- bare Rh(111), surface Rh atom (bonded to 9 Rh, and to O of the adsorbate; 0.1 Å above the adsorbate-free surface's top heavy atom) beside intact adsorbed acetic acid, coverage 1.01 per nm²: r²SCAN on r²SCAN+rVV10 geometries Rh Bader charge (ground state) 0.14 e, net Bader charge of the core-ionized rhodium atom, core-hole charge included 0.01 e